DFT results

| Compound | Space group | Case | Theory | Remark | Result |
|---|---|---|---|---|---|
| SiO2 (amorphous, Si-CH3 coverage 4.1 nm⁻²) | - | C atom (in a molecule with no bond to the surface; bonded to 3 H and N; one of 8 alike) of intact adsorbed Zr(NMe2)4, coverage 0.69 per nm² | r2SCAN ΔSCF on r2SCAN+rVV10 geometries | not checked against measurements; one small patch, and a learned potential made the glass | core-level C 1s binding-energy shift (relative to C bonded to 3 H and N in gaseous Zr(NMe2)4) -0.80 eV; initial-state part of the C 1s shift (relative to C bonded to 3 H and N in gaseous Zr(NMe2)4) -0.28 eV; final-state (screening) part of the C 1s shift (relative to C bonded to 3 H and N in gaseous Zr(NMe2)4) -0.52 eV |
| clean (110) facet of Mo | - | tetrakis(dimethylamido)molybdenum adsorbed on a full inhibitor layer of bis(dimethylamino)dimethylsilane (bound by SiMe2(NMe2)2 → SiC6H17N2* + ½ H2; 2.0 per nm²), 1.54 nm² cell | r2SCAN+rVV10 | - | shortest distance from the molecule's H to an inhibitor's H 2.08 Å; height of the precursor's Mo above the undisturbed layer's top heavy atom 2.9 Å; net Bader charge of the adsorbed molecule 0.00 e |
| a 4-layer stack of BN in Ab Bc Ca Ab stacking | - | sites lettered from the bottom, anions in capitals | rev-vdW-DF2 | not checked against measurements | spacing between the facing atomic planes of layers 1 and 2 (from the bottom) 3.273 Å; spacing between the facing atomic planes of layers 2 and 3 (from the bottom) 3.262 Å; spacing between the facing atomic planes of layers 3 and 4 (from the bottom) 3.273 Å |
| sapphire (alumina) | - | germanium–hydrogen complex (Ge_{Al}–H_{i}), charge -2, atom: O with 3 Al at 1.80 to 1.91 Å and 1 Ge at 2.04 Å, 2.0 Å from the defect | HSE06 ΔSCF on r2SCAN geometries | such values missed their lab check | core-level O 1s binding-energy shift (relative to the perfect crystal) -1.60 eV |
| F impurity replacing O at the 180° DW on (010) in the polar o-phase (Pca2_1) of HfO2 | - | with the tetragonal pattern kept and the polar layers in register, charge +1, defect at (0.25, 0.75, 0.25) of the non-polar parent's cell, 3-fold O site, one defect per 53 Å² of wall | PBEsol on r2SCAN+rVV10 geometries | not checked against measurements; uncorrected for its images' field, which can attract the wall | binding energy to the wall (positive if they attract) -0.003 eV; size of its energy difference between the two domains 0.008 eV |
| a-InGaZnO4 model prepared by cooling at 3 K/ps | - | In atom (bonded to 6 O; 3.25 Å from the defect) at an O vacancy (charge +2; the missing O was bonded to 3 Ga; nearest metals Ga at 1.7 Å, Ga at 2.1 Å, Ga at 2.7 Å, Ga at 2.7 Å and In at 3.3 Å) | LAK on r2SCAN geometries | such values missed their lab check, which had only other elements; a learned potential made the glass; includes a lasting rearrangement of the glass | quadrupole coupling C_Q of ¹¹⁵In -136 MHz |
| free-standing (111) slab of monoclinic (P21/c) ZrO2 with 5 cation layers | - | with 3 NH3 taken up on each face per 49 Å² cell | r2SCAN+rVV10 | not checked against measurements | change from the bulk in the spacing between cation layers 1 and 2 (counted from the surface, mean of both faces) 0.0 %; change from the bulk in the spacing between cation layers 2 and 3 (counted from the surface, mean of both faces) 0.3 % |
| O/TiN(111) (1 ML in bulk-continuation N sites, 1/3 of the O present as OH) | - | surface Ti atom (bonded to 3 O, and to O of the adsorbate; 0.7 Å above the adsorbate-free surface's top heavy atom) beside reacted N2O (split into N2 (with no bond to the surface) and O (on Ti)), coverage 1.08 per nm² | r2SCAN+rVV10 | an idealized termination; other products may be lower | bond length Ti-O 1.93 Å; bond length Ti-O (to the adsorbate) 1.63 Å |
| process FeI(CO)(g) + e⁻ → Fe(CO)(g) + I⁺(g) + 2e⁻ | - | - | ωB97M-V//ωB97X-D3(BJ) | not checked against measurements; includes a large, rough spin-orbit shift; a ground state's spin is unsure | thermochemical threshold energy at 0 K 14.06 eV |
| 3C-silicon carbide | - | substitutional lanthanum on the silicon site, neutral, 1 unpaired electron, 1e20 defects/cm³ | HSE06 (partly with r2SCAN force constants) + T-matrix and Boltzmann transport | the same calculation in r2SCAN missed its lab check; leaves out scattering by the defect's spin or reorientation; may not be converged in the phonon mesh; from a small supercell, whose images affect the defect strongly | lattice thermal conductivity at 200 K 182 W/(m K); lattice thermal conductivity at 400 K 136 W/(m K); lattice thermal conductivity at 600 K 106 W/(m K) |
| gas-phase dissociation Pd(allyl)H → PdH + allyl | - | - | r2SCAN-D4//ωB97X-D3(BJ) | not checked against measurements | bond dissociation energy at 0 K 2.20 eV |
| silicon (Si) | Fd-3m | Au interstitial at the (111) CTB, charge +1, relative to its lowest site in the bulk | HSE06 on r2SCAN geometries (VASP) | not checked against measurements | site energy (1.4 Å from the fault's middle, beside 6 Si) -0.119 eV |